With PET-OMat-S (machine-learned potential), we obtain for CuMnSc₂C (space group P4/mmm, No. 123) (remark: not the ground state) a minimum optical phonon frequency ω_min at the Γ point (imaginary modes negative) of 89.33 cm-1.

Calculations on InScSr₂Te₄ (space group P2/m, No. 10) with PET-OMat-S (machine-learned potential) yield a minimum optical phonon frequency ω_min at the Γ point (imaginary modes negative) of 39.33 cm-1.

With PET-OMat-S (machine-learned potential), we obtain for In5N2Sb3 (space group Imm2) (remark: doubtful: it relaxed to a cell whose proportions differ from the given one's by over 8%) a minimum optical phonon frequency ω_min at the Γ point (imaginary modes negative) of -37.66 cm-1.

Calculations on As₄S₂TeSeCl₄ (space group Cm, No. 8) with PET-OMat-S+D3(BJ) (machine-learned potential) (remark: doubtful: it relaxed to a cell whose proportions differ from the given one's by over 8%) yield a minimum optical phonon frequency ω_min at the Γ point (imaginary modes negative) of 23.57 cm-1.

Calculations on Cu₂PdFe (space group I-4m2, No. 119) with MACE-MPA-0 (machine-learned potential) yield a minimum optical phonon frequency ω_min at the Γ point (imaginary modes negative) of 130.2 cm-1.

Calculations on InCu₄Au (space group Cmmm, No. 65) with PET-OMat-S (machine-learned potential) yield a minimum optical phonon frequency ω_min at the Γ point (imaginary modes negative) of -35.06 cm-1.

With SevenNet-0 (machine-learned potential), we obtain for CdCu2ZnO4 (space group Cmmm) a minimum optical phonon frequency ω_min at the Γ point (imaginary modes negative) of -289.1 cm-1.

Calculations on AlCu₂RhSc₄ (space group R-3m, No. 166) with PET-OMat-S (machine-learned potential) yield a minimum optical phonon frequency ω_min at the Γ point (imaginary modes negative) of 74.75 cm-1.

With PBEsol, we obtain for PtCoSi (space group P4/nmm, No. 129) a minimum optical phonon frequency ω_min at the Γ point (imaginary modes negative) of 87.49 cm-1.

With PET-OMat-S (machine-learned potential), we obtain for WRuCo (space group P63/mmc) a minimum optical phonon frequency ω_min at the Γ point (imaginary modes negative) of 114.4 cm-1.

With rVV10, we obtain for C8H6IN (space group P-1) a minimum optical phonon frequency ω_min at the Γ point (imaginary modes negative) of 36.88 cm-1.

Calculations on TiAg2Al (space group Fm-3m) with EAM (force field) yield a minimum optical phonon frequency ω_min at the Γ point (imaginary modes negative) of 115.8 cm-1.

With PBEsol, we obtain for Cd₃BeS₂Te₂ (space group R3m, No. 160) a minimum optical phonon frequency ω_min at the Γ point (imaginary modes negative) of 23.28 cm-1.

With GFN1-xTB (tight binding), we obtain for Nb8Ag (space group I4/mmm) a minimum optical phonon frequency ω_min at the Γ point (imaginary modes negative) of 60.46 cm-1.

With PET-OMat-S (machine-learned potential), we obtain for Cu₃In₂ (space group R-3m, No. 166) a minimum optical phonon frequency ω_min at the Γ point (imaginary modes negative) of 45.83 cm-1.

Calculations on Bi₃Mg₄Cs (space group P4/mmm, No. 123) with PET-OMat-S (machine-learned potential) yield a minimum optical phonon frequency ω_min at the Γ point (imaginary modes negative) of 33.78 cm-1.